At the r2SCAN level, FeRuPtAl [F-43m, no. 216] shows a minimum iron–platinum bond distance d_min of 2.61 angstrom, a minimum iron–ruthenium bond distance d_min of 2.61 angstrom and a minimum ruthenium–aluminum bond distance d_min of 2.61 angstrom.
According to r2SCAN, La3RhIn3Si2 [P-62m] has a lanthanum 5d density of states at the Fermi energy per eV per lanthanum atom of 0.48, a lanthanum 4f density of states at the Fermi energy per eV per lanthanum atom of 0.047, a rhodium 4d density of states at the Fermi energy per eV per rhodium atom of 0.18, an indium 5s density of states at the Fermi energy per eV per indium atom of 0.008, an indium 5p density of states at the Fermi energy per eV per indium atom of 0.14 and a silicon 3p density of states at the Fermi energy per eV per silicon atom of 0.070.
At the r²SCAN+U level, LiMn(CO3)(SO4) [P2_1, no. 4] shows a magnitude of e²qQ/h at the Mn site of 29.5 MHz, a highest zero-field quadrupole resonance frequency of the Mn nuclei of 7.93 MHz, a carbon electric field gradient (Vzz) of 2.75 ×10²¹ V/m², an EFG asymmetry parameter η at the C site of 0.63, a sulfur electric field gradient (Vzz) of -2.61 ×10²¹ V/m² and an EFG asymmetry parameter η at the S site of 0.60.
According to r2SCAN, NbPd5Zn4 [P4/mmm] has a K0 of 170 GPa.
According to r2SCAN, BaCm2Si3O10 [P21/m] has a hull distance of 14 meV atom⁻¹, a cohesive energy of the solid of 6.57 eV/atom, a density ρ of 6.39 g cm⁻³, a total magnetic moment of 0.00 μB per formula unit and an energy of formation including the spin-orbit interaction of -3.307 eV/atom.
According to r2SCAN, Ca2RuPt3Ge4 [P-4m2, no. 115] has a free-carrier plasma energy without interband screening of 4.05 eV, an unscreened plasma energy (minimum over polarisation directions) of 2.77 eV, a lowest volume plasmon energy Ep of 14.77 eV, a −ε1/ε2 at 633 nm of 0.23, an αs (opaque sample) of 41 % and a fraction of daylight transmitted by a 10-nm-thick film of 27 %.
At the r2SCAN level, delta-NbNi3 shows a CIE L* of 82, a CIELAB a* of -1, a CIE b* of -1 and a CIELAB chroma C* of 1.
According to r2SCAN, Ca3PuN4 [P2/c] has an electron DOS effective mass of 11 m_e, a 300 K effective density of conduction-band states NC of 9.6e+20 cm^-3, a gap to the next-higher conduction band in the same spin channel of 0.02 eV, a hole effective mass of 21 m_e, a mh* (DOS) of 14 m_e and an effective DOS Nv (T = 300 K) of 1.3e+21 cm^-3.
At the r2SCAN level, NiRhCu [P2_1/m, no. 11] shows a Ni 3d orbital occupancy per atom of 8.8, a centre of gravity of the occupied Ni 3d states with respect to the Fermi energy of -2.07 eV, a Rh 4d orbital occupancy per atom of 8.3, a centre of gravity of the occupied Rh 4d states with respect to the Fermi energy of -2.98 eV, a Cu 3d orbital occupancy per atom of 9.7 and a centre of gravity of the occupied Cu 3d states with respect to the Fermi energy of -2.78 eV.
According to r2SCAN, CaRu6P4 [P-6m2, no. 187] has a volume per atom of 13.9 Å³/atom.
At the r2SCAN level, Y5PS4 [I4/m, no. 87] shows a second-order elastic constant C16 of 30.6 GPa.
At the r2SCAN level, CaPdAu5 [I-4m2, no. 119] shows a K0 of 122 GPa.
According to r²SCAN+rVV10, SrCuSb [P6_3/mmc, no. 194] has a Cu 3d orbital occupancy per atom of 9.8, a copper 3d band centre (filled states only, valence band top at zero) of -3.43 eV, a Sb 5s orbital occupancy per atom of 1.7, an antimony 5s band centre (filled states only, valence band top at zero) of -10.10 eV, a Sb 5p orbital occupancy per atom of 4.7 and an antimony 5p band centre (filled states only, valence band top at zero) of -3.10 eV.
At the r2SCAN level, W2MoSi6 [C222, no. 21] shows a Si–Si nearest-neighbor distance of 2.55 angstrom, a minimum molybdenum–silicon bond distance d_min of 2.57 angstrom and a minimum tungsten–silicon bond distance d_min of 2.57 angstrom.
At the r2SCAN level, SmOsSi3 [I4mm, no. 107] shows a shear modulus G of 66.7 GPa, an E-modulus of 171 GPa, a Poisson's ratio ν of 0.28, a density ρ of 8.03 g cm⁻³, a bulk modulus of elasticity of 132 GPa and a universal anisotropy index A^U of 0.01.
According to r²SCAN+rVV10, La6GeSe3S2 [C2/m] has a volume per atom of 27.7 Å³/atom.